Calculated properties

We ran r²SCAN on Ta2NbPC2 (Pm, no. 6) and found that its calculated bandgap is 0.00 eV.